Relaxed structures from a DFT study of Cu on Zn's site at the Se core of the 30° Shockley partial in ZnSe (F-43m)

They can include metastable forms and reference structures, such as a clean host or a free molecule. Learned potentials proposed many of the starting structures, and made any amorphous part.

The defect in the dipole's cell (CuSe288Zn287, charge +3), relaxed in r2SCAN:
576
Lattice="21.4935 -19.6491 0.9503 20.2659 19.6491 -1.1305 0 0 16.0278" pbc="T T T"
Se 11.011 9.38 -0.537
Zn 27.234 10.232 -0.518
Se 27.233 12.672 -0.475
Se 15.694 6.13 -0.382
Zn 24.953 6.961 -0.411
Se 17.99 9.391 -0.376
Se 24.933 9.404 -0.426
Zn 13.336 10.19 -0.438
Zn 20.304 10.207 -0.372
Se 13.36 12.661 -0.433
Zn 15.69 13.466 -0.358
Zn 22.625 13.485 -0.376
Zn 22.718 3.678 -0.272
Se 22.658 6.125 -0.35
Zn 18.013 6.938 -0.346
Se 20.314 12.663 -0.346
Se 22.668 15.942 -0.295
Zn 18.079 16.762 -0.257
Se 25.235 -0.428 -0.081
Zn 20.58 0.404 -0.111
Zn 27.484 0.459 -0.102
Zn 25.424 -2.885 0.111
Se 30.207 -3.627 0.228
Se 13.909 -6.956 0.323
Zn 30.189 -6.128 0.322
Zn 11.522 -2.865 0.269
Zn 9.286 -6.208 0.528
Se 9.277 -3.767 0.594
Zn 32.56 -2.913 0.577
Se 37.241 -3.718 0.669
Zn 4.708 -2.876 0.779
Se 39.714 -0.425 0.823
Se 32.779 -0.418 0.865
Cu 9.456 0.297 0.891
Zn 37.426 0.417 0.866
Se 4.842 -0.417 0.964
Zn 2.546 0.442 1.003
Se 37.593 2.866 1.063
Zn 5.121 3.692 1.213
Zn 33.086 3.79 1.206
Se 33.068 6.208 1.272
Zn 30.744 0.664 1.404
Se 9.863 2.673 1.416
Zn 7.521 6.906 1.406
Se 30.756 3.03 1.453
Se 12.167 6.053 1.534
Zn 28.41 7.017 1.461
Se 28.406 9.447 1.473
Zn 26.079 13.484 1.541
Zn 12.188 3.569 1.589
Se 26.128 6.153 1.589
Zn 14.49 6.898 1.611
Se 14.494 9.366 1.573
Se 21.466 9.393 1.629
Zn 16.817 10.187 1.625
Zn 23.772 10.217 1.585
Se 16.841 12.651 1.645
Se 23.773 12.667 1.617
Se 16.947 2.857 1.715
Se 23.89 2.852 1.74
Zn 19.256 3.674 1.741
Zn 26.157 3.716 1.66
Se 19.184 6.123 1.663
Zn 21.492 6.943 1.653
Zn 19.161 13.474 1.663
Se 19.216 15.934 1.74
Zn 21.532 16.774 1.722
Se 14.836 -0.419 1.899
Se 21.76 -0.421 1.908
Se 28.704 -0.411 1.926
Zn 17.134 0.414 1.884
Zn 24.049 0.408 1.902
Se 24.269 -16.765 2.123
Zn 19.647 -15.942 2.14
Se 19.614 -3.68 2.068
Se 26.637 -3.677 2.137
Zn 14.972 -2.872 2.106
Zn 21.922 -2.872 2.066
Se 19.706 -13.492 2.21
Se 26.668 -13.504 2.235
Zn 22.025 -12.668 2.193
Se 22.043 -10.214 2.207
Zn 17.415 -9.392 2.242
Zn 24.363 -9.405 2.225
Se 17.378 -6.943 2.211
Se 24.354 -6.944 2.183
Zn 26.676 -6.151 2.23
Zn 19.689 -6.133 2.164
Zn 28.961 -2.896 2.186
Zn 15.124 -12.644 2.293
Se 29.025 -10.266 2.317
Se 15.102 -10.207 2.323
Se 31.357 -6.952 2.346
Zn 12.742 -6.139 2.325
Se 12.683 -3.695 2.262
Zn 31.341 -9.434 2.4
Zn 10.456 -9.406 2.48
Se 10.442 -6.967 2.525
Zn 33.693 -6.176 2.515
Se 33.742 -3.697 2.583
Zn 8.124 -2.87 2.575
Zn 36.095 -2.899 2.676
Se 8.238 -0.449 2.719
Se 5.832 -3.715 2.759
Zn 40.864 0.425 2.842
Se 36.253 -0.433 2.859
Zn 34.003 0.461 2.89
Se 1.397 -0.415 2.986
Zn 5.989 0.445 2.992
Zn 36.483 3.717 3.079
Se 6.285 2.867 3.226
Se 34.159 2.889 3.188
Zn 31.91 7.015 3.292
Zn 8.69 3.52 3.398
Se 8.687 6.025 3.407
Zn 29.555 3.818 3.473
Se 29.59 6.229 3.451
Zn 10.997 6.899 3.516
Se 11.008 9.375 3.465
Zn 27.235 10.24 3.489
Se 27.228 12.681 3.532
Se 13.425 2.825 3.626
Se 15.687 6.11 3.624
Zn 24.955 6.965 3.597
Se 17.988 9.384 3.63
Se 24.935 9.408 3.582
Zn 13.333 10.189 3.567
Zn 20.302 10.205 3.634
Se 13.36 12.66 3.573
Zn 15.69 13.466 3.649
Zn 22.626 13.487 3.631
Se 27.331 2.885 3.669
Zn 15.746 3.656 3.698
Zn 22.724 3.682 3.736
Se 22.661 6.128 3.658
Zn 18.005 6.928 3.659
Se 20.315 12.661 3.661
Se 22.671 15.944 3.71
Se 20.431 2.852 3.756
Zn 18.081 16.764 3.753
Se 11.35 -0.508 3.885
Se 18.297 -0.417 3.898
Se 25.234 -0.427 3.925
Zn 13.621 0.384 3.866
Zn 20.595 0.407 3.901
Zn 27.483 0.459 3.904
Se 20.782 -16.774 4.137
Zn 23.106 -15.937 4.126
Se 16.141 -3.683 4.115
Se 23.11 -3.683 4.084
Zn 18.443 -2.867 4.063
Zn 25.424 -2.885 4.118
Se 23.177 -13.486 4.195
Zn 18.567 -12.664 4.223
Zn 25.502 -12.673 4.228
Se 18.567 -10.214 4.242
Se 25.531 -10.213 4.235
Zn 20.883 -9.4 4.211
Se 20.858 -6.945 4.173
Se 27.867 -6.942 4.249
Zn 16.213 -6.132 4.215
Zn 23.173 -6.141 4.177
Se 30.208 -3.624 4.235
Se 16.25 -13.489 4.285
Zn 13.941 -9.396 4.333
Zn 27.86 -9.418 4.3
Se 13.908 -6.955 4.317
Zn 30.189 -6.124 4.328
Zn 11.537 -2.872 4.302
Se 11.627 -10.203 4.464
Zn 9.263 -6.148 4.531
Se 9.238 -3.703 4.585
Zn 32.561 -2.912 4.584
Se 37.242 -3.717 4.677
Zn 4.712 -2.873 4.786
Se 39.718 -0.424 4.841
Se 32.779 -0.417 4.872
Zn 37.43 0.418 4.879
Se 4.833 -0.413 4.951
Zn 2.545 0.443 4.995
Se 37.594 2.866 5.071
Zn 5.103 3.709 5.215
Zn 33.086 3.791 5.212
Se 33.068 6.209 5.278
Zn 30.744 0.664 5.41
Zn 7.514 6.923 5.374
Se 9.91 2.796 5.465
Se 30.757 3.03 5.46
Se 12.19 6.111 5.54
Zn 28.41 7.017 5.467
Se 28.404 9.447 5.479
Zn 12.221 3.652 5.592
Se 26.128 6.153 5.596
Zn 14.513 6.925 5.615
Se 14.505 9.387 5.579
Se 21.465 9.393 5.636
Zn 16.827 10.199 5.631
Zn 23.771 10.219 5.592
Se 23.775 12.67 5.624
Zn 26.08 13.494 5.551
Se 16.941 2.853 5.72
Se 23.892 2.852 5.748
Zn 19.251 3.671 5.746
Zn 26.158 3.716 5.668
Se 19.181 6.121 5.67
Zn 21.489 6.942 5.659
Se 16.848 12.66 5.652
Zn 19.168 13.48 5.67
Se 19.226 15.94 5.747
Zn 21.543 16.78 5.73
Zn 10.277 0.359 5.823
Se 14.819 -0.425 5.89
Se 21.764 -0.422 5.92
Se 28.704 -0.41 5.932
Zn 17.121 0.409 5.876
Zn 24.053 0.408 5.912
Se 24.259 -16.761 6.125
Se 19.614 -3.681 6.077
Se 26.637 -3.677 6.144
Zn 14.976 -2.869 6.114
Zn 21.923 -2.873 6.073
Zn 19.649 -15.941 6.151
Se 19.707 -13.491 6.22
Se 26.663 -13.489 6.233
Zn 22.028 -12.668 6.205
Se 22.044 -10.214 6.216
Zn 17.415 -9.392 6.249
Zn 24.365 -9.406 6.235
Se 17.377 -6.944 6.217
Se 24.354 -6.944 6.191
Zn 26.676 -6.151 6.24
Zn 19.688 -6.134 6.172
Zn 28.961 -2.896 6.193
Zn 15.123 -12.642 6.299
Se 29.024 -10.252 6.31
Se 15.1 -10.205 6.328
Zn 12.747 -6.167 6.332
Se 12.698 -3.73 6.272
Zn 31.344 -9.432 6.404
Se 31.359 -6.949 6.351
Zn 10.453 -9.405 6.476
Se 10.436 -6.967 6.506
Zn 33.695 -6.175 6.522
Se 33.743 -3.696 6.59
Zn 8.137 -2.87 6.644
Zn 36.096 -2.899 6.684
Se 5.838 -3.706 6.766
Se 8.2 -0.436 6.849
Se 36.253 -0.432 6.868
Zn 40.886 0.423 6.855
Zn 34.003 0.462 6.898
Se 1.428 -0.41 7.004
Zn 5.967 0.486 6.951
Zn 36.484 3.719 7.087
Se 6.281 2.904 7.217
Se 34.16 2.89 7.195
Zn 31.908 7.017 7.297
Zn 8.663 3.675 7.38
Se 8.671 6.129 7.404
Zn 29.555 3.818 7.479
Se 29.589 6.228 7.456
Zn 11.006 6.92 7.526
Se 11.013 9.394 7.475
Zn 27.232 10.238 7.495
Se 27.232 12.677 7.536
Se 13.446 2.85 7.625
Se 15.693 6.124 7.632
Zn 24.953 6.962 7.603
Se 17.991 9.39 7.638
Se 24.933 9.406 7.588
Zn 13.339 10.197 7.576
Zn 20.305 10.209 7.642
Se 13.364 12.667 7.581
Zn 22.63 13.492 7.638
Se 27.332 2.884 7.676
Zn 15.761 3.675 7.707
Zn 22.719 3.679 7.743
Se 22.658 6.126 7.665
Zn 18.01 6.936 7.668
Se 20.319 12.666 7.668
Zn 15.694 13.469 7.656
Se 22.681 15.95 7.719
Se 20.425 2.85 7.762
Zn 18.085 16.764 7.76
Se 11.461 -0.467 7.932
Se 18.283 -0.417 7.902
Se 25.235 -0.428 7.933
Zn 13.71 0.427 7.897
Zn 20.585 0.404 7.905
Zn 27.484 0.458 7.912
Se 20.787 -16.774 8.146
Zn 23.111 -15.94 8.138
Se 16.139 -3.686 8.124
Se 23.11 -3.684 8.092
Zn 18.44 -2.866 8.07
Zn 25.424 -2.886 8.126
Se 23.183 -13.488 8.205
Zn 18.566 -12.663 8.231
Zn 25.511 -12.677 8.243
Se 18.566 -10.213 8.25
Se 25.535 -10.217 8.245
Zn 20.883 -9.4 8.219
Se 20.857 -6.946 8.181
Zn 16.211 -6.136 8.221
Zn 23.173 -6.142 8.186
Se 30.208 -3.624 8.241
Se 16.248 -13.487 8.293
Zn 13.94 -9.402 8.343
Zn 27.866 -9.427 8.31
Se 13.908 -6.963 8.331
Se 27.869 -6.948 8.257
Zn 30.189 -6.125 8.335
Zn 11.543 -2.889 8.275
Se 11.622 -10.201 8.465
Zn 9.283 -6.19 8.536
Se 9.277 -3.757 8.593
Zn 32.561 -2.911 8.59
Se 37.246 -3.715 8.684
Zn 4.724 -2.861 8.79
Se 39.723 -0.424 8.846
Se 32.779 -0.417 8.879
Zn 37.434 0.418 8.884
Se 4.894 -0.404 8.975
Zn 2.589 0.436 9.021
Zn 9.402 0.366 8.954
Se 37.596 2.867 9.078
Zn 5.118 3.698 9.227
Zn 33.085 3.791 9.219
Se 33.066 6.209 9.283
Zn 30.743 0.664 9.418
Se 9.814 2.785 9.379
Zn 7.518 6.923 9.418
Se 30.756 3.03 9.467
Se 12.167 6.067 9.542
Zn 28.408 7.013 9.473
Se 28.404 9.442 9.485
Zn 12.176 3.585 9.576
Se 26.126 6.15 9.602
Zn 14.489 6.904 9.622
Se 14.497 9.371 9.586
Se 21.464 9.392 9.643
Zn 16.819 10.19 9.639
Zn 23.77 10.216 9.599
Se 23.774 12.666 9.631
Zn 26.081 13.482 9.556
Se 16.941 2.853 9.729
Zn 26.156 3.713 9.674
Se 19.181 6.121 9.677
Zn 21.489 6.941 9.667
Se 16.846 12.653 9.659
Zn 19.165 13.476 9.677
Zn 21.544 16.775 9.736
Se 23.89 2.85 9.754
Zn 19.251 3.671 9.755
Se 19.226 15.937 9.754
Se 14.837 -0.429 9.917
Se 21.759 -0.422 9.926
Se 28.704 -0.411 9.94
Zn 17.132 0.41 9.899
Zn 24.049 0.406 9.918
Se 24.272 -16.765 10.136
Se 19.612 -3.681 10.083
Zn 14.972 -2.88 10.123
Zn 21.921 -2.873 10.08
Zn 19.651 -15.943 10.158
Se 19.708 -13.493 10.227
Zn 22.029 -12.67 10.212
Se 22.045 -10.215 10.223
Zn 24.366 -9.407 10.243
Se 17.374 -6.943 10.226
Se 24.355 -6.946 10.198
Zn 26.678 -6.153 10.246
Zn 19.687 -6.134 10.179
Se 26.637 -3.679 10.152
Zn 28.961 -2.897 10.2
Se 26.669 -13.498 10.253
Zn 15.122 -12.642 10.308
Se 29.025 -10.252 10.332
Se 15.099 -10.205 10.339
Zn 17.413 -9.391 10.257
Zn 12.743 -6.156 10.339
Se 12.688 -3.717 10.281
Zn 31.343 -9.427 10.414
Se 31.359 -6.945 10.36
Zn 10.455 -9.415 10.487
Se 10.44 -6.981 10.526
Zn 33.695 -6.172 10.529
Se 33.744 -3.694 10.597
Zn 8.148 -2.925 10.614
Zn 36.097 -2.898 10.689
Se 5.839 -3.718 10.772
Se 8.324 -0.528 10.889
Se 36.253 -0.431 10.872
Zn 40.891 0.422 10.859
Zn 34.003 0.462 10.904
Se 1.432 -0.415 11.008
Zn 6.061 0.424 11.007
Zn 36.483 3.718 11.094
Se 6.29 2.855 11.235
Se 34.159 2.89 11.201
Zn 31.909 7.012 11.305
Zn 8.669 3.559 11.397
Se 8.684 6.05 11.426
Zn 29.554 3.816 11.486
Se 29.589 6.227 11.464
Zn 10.999 6.905 11.527
Se 11.009 9.381 11.479
Zn 27.23 10.226 11.502
Se 27.223 12.663 11.545
Se 13.403 2.827 11.626
Se 15.681 6.107 11.635
Zn 24.952 6.958 11.61
Se 17.986 9.382 11.644
Se 24.93 9.4 11.595
Zn 13.334 10.192 11.58
Zn 20.301 10.204 11.648
Se 13.361 12.663 11.587
Zn 22.628 13.485 11.645
Se 27.33 2.883 11.682
Zn 15.732 3.652 11.706
Se 22.657 6.124 11.672
Zn 18.001 6.926 11.672
Se 20.316 12.66 11.675
Zn 15.691 13.467 11.662
Se 22.679 15.943 11.726
Se 20.427 2.849 11.769
Zn 22.72 3.678 11.75
Zn 18.083 16.763 11.764
Se 11.327 -0.539 11.905
Se 18.291 -0.419 11.917
Se 25.234 -0.429 11.939
Zn 13.606 0.393 11.857
Zn 20.59 0.404 11.917
Zn 27.483 0.458 11.918
Zn 23.117 -15.944 12.144
Se 16.14 -3.683 12.135
Se 23.11 -3.684 12.098
Zn 18.443 -2.868 12.079
Zn 25.424 -2.887 12.132
Se 20.791 -16.776 12.153
Se 23.182 -13.491 12.213
Zn 18.566 -12.664 12.237
Zn 20.883 -9.401 12.225
Se 20.857 -6.946 12.187
Zn 16.211 -6.134 12.232
Zn 23.173 -6.143 12.192
Se 30.208 -3.625 12.249
Se 16.248 -13.488 12.3
Zn 25.508 -12.678 12.251
Se 18.566 -10.215 12.256
Se 25.534 -10.218 12.254
Zn 27.863 -9.423 12.322
Se 13.904 -6.953 12.341
Se 27.868 -6.946 12.267
Zn 30.189 -6.125 12.344
Zn 11.527 -2.914 12.31
Zn 13.938 -9.396 12.352
Se 11.625 -10.207 12.476
Zn 9.271 -6.208 12.551
Se 9.254 -3.777 12.615
Zn 32.56 -2.912 12.598
Se 37.244 -3.716 12.689
Zn 4.724 -2.879 12.8
Se 39.721 -0.425 12.848
Se 32.778 -0.417 12.885
Zn 37.432 0.417 12.889
Se 4.896 -0.421 12.988
Zn 2.59 0.431 13.021
Se 37.596 2.866 13.085
Zn 5.122 3.687 13.236
Zn 33.085 3.791 13.227
Se 33.066 6.209 13.293
Zn 30.743 0.664 13.424
Zn 7.521 6.906 13.409
Se 9.895 2.791 13.468
Se 30.756 3.03 13.474
Zn 28.409 7.012 13.481
Se 28.404 9.44 13.493
Zn 12.214 3.646 13.603
Se 12.186 6.106 13.551
Se 26.127 6.15 13.61
Zn 14.51 6.922 13.627
Se 14.503 9.384 13.592
Zn 16.824 10.196 13.644
Zn 23.768 10.211 13.606
Se 23.77 12.661 13.64
Zn 26.077 13.472 13.564
Se 16.933 2.852 13.729
Zn 26.157 3.713 13.682
Se 19.177 6.118 13.683
Zn 21.486 6.938 13.673
Se 21.461 9.389 13.65
Se 16.846 12.658 13.665
Zn 19.165 13.478 13.683
Zn 21.54 16.775 13.74
Zn 10.246 0.373 13.818
Se 23.89 2.85 13.761
Zn 19.246 3.668 13.757
Se 19.223 15.937 13.76
Se 14.789 -0.42 13.899
Se 21.763 -0.423 13.935
Se 28.703 -0.411 13.947
Zn 17.101 0.407 13.889
Zn 24.051 0.407 13.925
Se 24.275 -16.771 14.144
Se 19.615 -3.682 14.092
Zn 14.975 -2.865 14.131
Zn 21.923 -2.874 14.087
Zn 19.651 -15.943 14.163
Se 19.707 -13.493 14.233
Zn 22.028 -12.67 14.217
Se 22.044 -10.216 14.23
Zn 24.365 -9.407 14.25
Se 17.377 -6.945 14.232
Se 24.354 -6.946 14.205
Zn 19.689 -6.134 14.186
Se 26.637 -3.679 14.159
Zn 28.96 -2.897 14.208
Se 26.671 -13.508 14.255
Zn 15.121 -12.642 14.314
Se 29.026 -10.266 14.336
Se 15.099 -10.204 14.345
Zn 17.414 -9.393 14.263
Zn 26.676 -6.152 14.255
Se 12.693 -3.713 14.3
Zn 31.343 -9.437 14.42
Se 31.358 -6.954 14.367
Zn 12.744 -6.161 14.357
Zn 10.457 -9.423 14.497
Se 10.445 -6.989 14.535
Zn 33.694 -6.177 14.536
Se 33.742 -3.698 14.604
Zn 8.14 -2.954 14.647
Zn 36.095 -2.9 14.696
Se 5.83 -3.728 14.787
Se 36.251 -0.433 14.877
Zn 40.881 0.422 14.862
Zn 34.001 0.461 14.91
Se 8.241 -0.521 14.975
Se 1.423 -0.414 15.005
Zn 5.991 0.451 15.029
Zn 36.482 3.717 15.099
Se 6.303 2.871 15.244
Se 34.158 2.889 15.208
Zn 31.91 7.015 15.315
Zn 8.693 3.603 15.44
Se 8.683 6.074 15.439
Zn 29.555 3.818 15.494
Se 29.59 6.228 15.472
Zn 11.007 6.905 15.545
Se 13.452 2.876 15.641
Se 27.331 2.885 15.69
Zn 15.773 3.684 15.721
Se 20.424 2.85 15.774
Se 11.458 -0.424 15.882
Se 18.277 -0.415 15.911
Zn 13.717 0.467 15.922
Zn 23.114 -15.943 16.148
Se 16.14 -3.683 16.137
Se 23.111 -3.683 16.106
Zn 18.441 -2.864 16.084
Se 20.789 -16.776 16.159
Se 23.182 -13.491 16.218
Zn 18.565 -12.664 16.242
Zn 20.882 -9.4 16.231
Se 20.858 -6.946 16.193
Zn 16.214 -6.134 16.236
Zn 23.173 -6.141 16.198
Se 16.248 -13.488 16.305
Zn 25.51 -12.681 16.254
Se 18.566 -10.215 16.262
Se 25.534 -10.221 16.258
Zn 27.865 -9.431 16.327
Se 27.868 -6.952 16.272
Zn 13.94 -9.399 16.359
Se 11.625 -10.204 16.49
